First-principles data

| Formula | Symmetry | Case | Theory | Result |
|---|---|---|---|---|
| Eu3Cu2P2N | R-3m | - | r2SCAN+U, with Eu²⁺ and U = 5 eV | highest filled 4f level in r2SCAN+U -0.7 eV |
| Eu(OH)Br2 | P21/m | U: 5, valence: 3 | r2SCAN+U, with Eu³⁺ and U = 5 eV | highest filled 4f level in r2SCAN+U -5.1 eV; r2SCAN+U energy of the lowest unoccupied 4f state 0.4 eV |
| K2NiF4-type Eu2TiO4 | - | U: 5, valence: 2 | r2SCAN+U, with Eu²⁺ and U = 5 eV | highest filled 4f level in r2SCAN+U 2.1 eV; r2SCAN+U energy of the lowest unoccupied 4f state 12.7 eV |
| Ca2Eu3Br4F6 | I4mm | U: 5, valence: 2 | r2SCAN+U, with Eu²⁺ and U = 5 eV | highest filled 4f level in r2SCAN+U 1.9 eV; r2SCAN+U energy of the lowest unoccupied 4f state 12.5 eV |
| YbBi2O4Cl | P4/mmm | U: 5, valence: 3 | r2SCAN+U, with Yb³⁺ and U = 5 eV | highest filled 4f level in r2SCAN+U -3.4 eV; r2SCAN+U energy of the lowest unoccupied 4f state 2.7 eV |
| Rb3GdF6 | P2_1/c | U: 5, valence: 3 | r2SCAN+U, with Gd³⁺ and U = 5 eV | highest filled 4f level in r2SCAN+U -2.7 eV; r2SCAN+U energy of the lowest unoccupied 4f state 9.3 eV |
| EuTiTaO6 | P312 | U: 5, valence: 3 | r2SCAN+U, with Eu³⁺ and U = 5 eV | highest filled 4f level in r2SCAN+U -3.7 eV; r2SCAN+U energy of the lowest unoccupied 4f state 2.1 eV |
| Sr2EuSbO6 | R-3 | U: 5, valence: 3 | r2SCAN+U, with Eu³⁺ and U = 5 eV | highest filled 4f level in r2SCAN+U -3.1 eV; r2SCAN+U energy of the lowest unoccupied 4f state 2.6 eV |
| GdZr4C4N | P4/nmm | U: 5, valence: 3 | r2SCAN+U, with Gd³⁺ and U = 5 eV | highest filled 4f level in r2SCAN+U -6.1 eV; r2SCAN+U energy of the lowest unoccupied 4f state 5.4 eV |
| Li5Yb2BiSb2 | I4mm | U: 5, valence: 2 | r2SCAN+U, with Yb²⁺ and U = 5 eV | highest filled 4f level in r2SCAN+U -1.0 eV |
| SmAgSb2 | P4/nmm | U: 5, valence: 3 | r2SCAN+U, with Sm³⁺ and U = 5 eV | highest filled 4f level in r2SCAN+U -5.5 eV; r2SCAN+U energy of the lowest unoccupied 4f state 0.2 eV |
| Na2Eu2ZnO5 | P3m1 | U: 5, valence: 3 | r2SCAN+U, with Eu³⁺ and U = 5 eV | highest filled 4f level in r2SCAN+U -3.4 eV; r2SCAN+U energy of the lowest unoccupied 4f state 2.4 eV |
| Ba2EuBiO6 | R-3 | U: 5, valence: 3 | r2SCAN+U, with Eu³⁺ and U = 5 eV | highest filled 4f level in r2SCAN+U -3.0 eV; r2SCAN+U energy of the lowest unoccupied 4f state 2.7 eV |